Computed values

Compound & Symmetry & System & Theory & Remark & Result & measured \\
\hline
V1 W3 & Immm, No. 71 & - & SevenNet-0 (machine-learned potential) & - & G_VRH 37.28 GPa; Young's modulus (Voigt–Reuss–Hill average) 107.3 GPa; isotropic Poisson ratio (VRH) 0.439; v_L (polycrystal) 4.610 km/s; transverse acoustic velocity v_T in polycrystalline form 1.525 km/s; Θ_D (elastic) 206.7 K & - \\
Cd1 Ga1 Sb1 Se1 & R3m, No. 160 & - & PBEsol & without LO-TO splitting & highest-frequency Γ mode without LO–TO splitting 223 cm⁻¹ & - \\
TiGe & Pnma & on the lattice of TiSi & r2SCAN & doubtful & electrical resistivity at 300 K 22.0 μΩ cm & unstrained TiGe (Pnma): resistivity = 152.2 μΩ cm (298 K) \\
half-Heusler ErPtBi & - & -2% biaxial strain in the (001) plane & r2SCAN & - & cell volume per atom 24.3 Å³ per atom & - \\
F2 O6 P2 Ti1 & P-3m1, No. 164 & +1.5% biaxial strain in the (0001) plane & r²SCAN+D3(BJ) & - & energy difference ΔE with respect to the unstrained lattice 4.507 meV per atom; ⟨σ_∥⟩ (tension positive) 3.796 GPa & - \\
cadmium metastannate (CdSnO3) & P2_1/m, No. 11 & -0.75% uniaxial strain along [010] & PBEsol & doubtful & mean clamped-ion dielectric constant 4.608; static refractive index n(0) averaged over directions 2.147 & - \\
Pd2 Pt1 Sc2 Zr1 & Immm, No. 71 & - & HSE06 & - & cell volume per atom 18.7 Å³ per atom & - \\
Au1 In1 Zr1 & F-43m, No. 216 & -0.75% biaxial strain in the (111) plane & PET-OMat-S (machine-learned potential) & - & energy difference ΔE with respect to the unstrained lattice 1.499 meV per atom; ⟨σ_∥⟩ (tension positive) -1.437 GPa & - \\
CaTiNiAs2 & I-4m2 & - & PBEsol+DMFT & - & maximum long-time d-shell magnetic moment in the paramagnetic phase 0.092 μB; max. instantaneous d moment 1.624 μB; quasiparticle mass enhancement 1.294 & - \\
C1 Ge3 Si2 & P3m1, No. 156 & - & SG4 & - & Θ_D (elastic) 448.9 K & - \\
Ga4PAs2Bi & Amm2 & - & r2SCAN & - & lowest zone-centre optic mode frequency (negative when imaginary) 33.73 cm⁻¹; lattice thermal conductivity (κ_xx + κ_yy + κ_zz)/3 at room temperature 12.69 W/m·K; orientation-averaged phonon thermal conductivity at room temperature for isotopically pure material 12.86 W/m·K & - \\
Sr3Ti2HfO9 & P-3m1 & - & r²SCAN+D3(BJ)-ATM & - & computed band gap 2.71 eV & - \\
Ca2 S1 Se2 Sn1 & Imm2, No. 44 & +2.25% biaxial strain in the (001) plane & r2SCAN & - & lowest zone-centre optic mode frequency (negative when imaginary) -55.20 cm⁻¹; mean clamped-ion dielectric constant 8.572; static refractive index n(0) averaged over directions 2.928 & - \\
Cu1 Rb1 Se1 & I4/mmm, No. 139 & - & PBEsol & doubtful & mean clamped-ion dielectric constant 3.691; static refractive index n(0) averaged over directions 1.921 & - \\
Mo1 Ta5 & Cmmm, No. 65 & - & r²SCAN+SOC & - & density of electronic states g(E) within roughly 0.4 eV on either side of the Fermi level 1.131 states/eV per atom & - \\
Ba3Au2Cd2As4 & P-3m1 & on the lattice of Ba3Au2Zn2As4 & MACE-MPA-0 (machine-learned potential) & - & lowest zone-centre optic mode frequency (negative when imaginary) 34.88 cm⁻¹ & - \\
Cd5 S1 Se5 Zn1 & R3, No. 146 & -1% biaxial strain in the (0001) plane & Stillinger-Weber (force field) & - & lowest zone-centre optic mode frequency (negative when imaginary) 78.44 cm⁻¹ & - \\
Ga4 N6 Sc1 Y1 & P3m1, No. 156 & - & HSE06 & - & computed band gap 3.05 eV & - \\
Au2AgCuIn2 & C2 & - & PBEsol & - & density of electronic states g(E) within roughly 0.2 eV on either side of the Fermi level 0.252 states/eV per atom & - \\
Rb2MgCl4 & I4/mmm & - & PBEsol & - & computed band gap 4.84 eV & - \\
Br2 Ga1 I1 & C2/m, No. 12 & at 2 GPa & LDA & without LO-TO splitting & highest-frequency Γ mode without LO–TO splitting 316 cm⁻¹ & - \\
S5 Sc8 Se7 & C2, No. 5 & - & HSE06 & - & computed smallest valence-to-conduction band gap at the same k-point 1.647 eV & - \\
Au1 In1 Pd2 Sn1 & P3m1, No. 156 & - & MACE-MPA-0 (machine-learned potential) & - & K_0 86 GPa & - \\
Al3 Ga1 P1 Sb3 & Pm, No. 6 & - & LDA & - & cell volume per atom 25.9 Å³ per atom & - \\
La1 Lu1 S2 & P4/mmm, No. 123 & - & HSE06 & - & single-crystal elastic constant C13 26.65 GPa; single-crystal elastic constant C33 232.4 GPa; single-crystal elastic constant C44 20.88 GPa; isotropic Poisson ratio (VRH) 0.306 & - \\
Fr2CsScF6 & I4/m & - & r2SCAN & - & electron effective mass 0.41 m₀ & - \\
Ca1 Co2 N1 Si2 & I4/mmm, No. 139 & - & HSE06 & - & cell volume per atom 13.4 Å³ per atom & - \\
Ga3 Pt1 Sc2 & P3m1, No. 156 & - & LDA & - & cell volume per atom 16.9 Å³ per atom & - \\
Ge3 Si1 & R3m, No. 160 & +2% biaxial strain in the (0001) plane & rMS-RPBEl & - & cell volume per atom 23.2 Å³ per atom & - \\
BaSrSn2Te4 & P2/m & - & PET-OMAD-S (machine-learned potential) & - & E_form -0.96 eV atom⁻¹ & - \\
Ga5 Mg1 & P-62m, No. 189 & - & HSE06 & doubtful & density of electronic states g(E) within roughly 0.2 eV on either side of the Fermi level 0.369 states/eV per atom & - \\
Ir3RhIn4 & Im-3m & - & HSE06 & - & computed band gap 0.00 eV & - \\